First-principles data

At the PBEsol level, monoclinic InN₈Sc₆Y (C2/m) (+1% biaxial strain in the (001) plane) shows a conduction-band effective mass of 0.25 m_0.